orpiment (As2S3), sulfur vacancy, crystallographic site 4e, x/a = 0.39, y/b = 0.62, z/c = 0.9 by DD-RSH-CAM (remark: further charges may be stable) → transition level above valence band (+2/0) 0.73 eV, transition level below conduction band (+2/0) 2.30 eV, transition level above valence band (0/-2) 2.48 eV, transition level below conduction band (0/-2) 0.55 eV
SrAs2O4 in C2, (60-1)-oriented surface, top layer As (out of SrAsO), then O, AsO, O, SrAsO, O, AsO, O, SrO (out of SrAsO) and SrAsO, from the bulk band edges by r2SCAN+rVV10 → ionization energy 6.25 eV
YbPdPb in P-62m, (10-10) surface, ending in Pb over Pd by r2SCAN meta-GGA → work function 4.22 eV
Cu2CdGeSeS3 in Cm, neutral cadmium vacancy, Cd-rich limit by r2SCAN meta-GGA → unrelaxed formation energy 2.26 eV, change of net moment 0.0 μB
Bi3(TeO6)(BO3) in P6_3, substitutional nitrogen on the oxygen site, Wyckoff 6c, x = 0.12, y = 0.58, z = 0.72, in the chemical potential limit that most favors the defect by r2SCAN with HSE06 band edges → formation energy with Fermi level in mid gap 3.12 eV
BaHf2O5 in C2/m, (100) surface, ending in O over HfO, from the bulk band edges by HSE06 hybrid DFT → ionization energy 6.18 eV
alpha-Al2O3, magnesium–vacancy complex (Mg(Al)–V(Al)) by HSE06 hybrid DFT (remark: Mg_Al–v_Al(-4) may not be converged; Mg_Al–v_Al can rearrange into a lower defect) → net spin moment (charge -4) 0 μB
K2LiAlH6 in R-3m, (01-12)-oriented surface, top layer K, then H, from the bulk band edges by HSE06 hybrid DFT → ionization energy 3.88 eV
Ca3AlSb3 in Pnma, (101)-oriented surface, top layer a half-occupied layer of Ca2Sb2, then Ca, from the bulk band edges by r2SCAN+rVV10 → electron affinity 2.67 eV
cubic diamond (C), magnesium–silicon complex (Mg(C)–Si(C)) by HSE06 hybrid DFT → net spin moment (charge +1) 1 μB, net spin moment (charge 0) 0 μB, net spin moment (charge -1) 1 μB, net spin moment (charge -2) 0 μB
Ti2AlO in P6_3/mmc, dilute Si dopant by r2SCAN meta-GGA (remark: it replaces Al) → heat of solution at saturation 0.52 eV, change of volume -3.7 Å³ per solute atom
Ca6GaN5 in P6_3/mcm, gallium antisite on the nitrogen site, 6g site at (0.7, 0, 0.25) by HSE06 hybrid DFT (remark: further charges may be stable) → transition level above valence band (+4/+3) 0.43 eV, transition level below conduction band (+4/+3) 1.21 eV, transition level above valence band (+3/+2) 0.78 eV, transition level below conduction band (+3/+2) 0.86 eV
Ca4PNSe in Cmcm, (110)-oriented surface, top layer a half-occupied layer of Ca, then Ca, from the bulk band edges by r2SCAN meta-GGA → ionization energy 2.10 eV
NdBi2O4I in P4/mmm, oxygen antisite on the iodine site by r2SCAN with HSE06 band edges (remark: 4f levels left out) → transition level above valence band (+1/-1) 0.88 eV, transition level below conduction band (+1/-1) 1.17 eV
BiInS2 in R-3m, (01-12)-oriented surface, top layer S, then BiIn by r2SCAN+rVV10 → surface energy 0.39 J/m²
Sn5(BF4)F9 in P2_1/c, substitutional beryllium on the boron site by r2SCAN+rVV10 with HSE06 band edges → transition level above valence band (0/-1) 1.72 eV, transition level below conduction band (0/-1) 3.21 eV